Calculated properties

[r2SCAN] BaSrTi2O6 in Pmma, 2 + 2 superlattice: theoretical density = 5.609 g/cm^3, mean NN distance = 2.127 Å, a = 5.593 Å, unit-cell parameter b = 3.951 Å, c lattice constant = 11.16 Å, average distance from Ba to its 12 nearest neighbors = 2.815 Å
[HSE06] BGaLi₄Sb₂ in R3̄m, SL with (m, n) = (1, 1): calculated energy gap = 0.0 eV
[PET-OMat-S+D3(BJ) (machine-learned potential)] ordered GaSe₀.₅S₀.₅, free-standing 2D crystal, bilayer, parallel stacking, S over Se: bilayer E_bind per unit area = 0.192 J/m^2
[PBE] CoCu₂NiTi₄ in P4mm, SL with (m, n) = (1, 1): theoretical density = 6.467 g/cm^3, mean NN distance = 2.556 Å, a = 3.081 Å, c lattice constant = 11.79 Å, average distance from Co to its 14 nearest neighbors = 2.759 Å, average distance from Ni to its 14 nearest neighbors = 2.764 Å
[PW91] GeHfS₂SiZr in P4̄m2, SL with (m, n) = (2, 2) (remark: doubtful: it includes the strain energy of another functional's geometry): ΔE_f = -1.1 eV atom⁻¹
[SevenNet-l3i5 (machine-learned potential)] Li₂S₂V in Fmm2: polycrystalline shear modulus in the Voigt-Reuss-Hill approximation = 16.90 GPa, E_Hill = 44.53 GPa, highest phonon frequency at q = 0 for the cell used in the calculation = 473.0 cm⁻¹
[LDA] TaS2, sheet (remark: doubtful: it includes the strain energy of another functional's geometry): ΔE_f = -1.2 eV atom⁻¹
[PBEsol] Cu2ScAlO4 in P-3m1, 1 + 1 superlattice: theoretical density = 4.867 g/cm^3, mean NN distance = 1.876 Å, a = 3.021 Å, c lattice constant = 11.35 Å, average distance from Sc to its 6 nearest neighbors = 2.057 Å, average distance from Al to its 6 nearest neighbors = 1.971 Å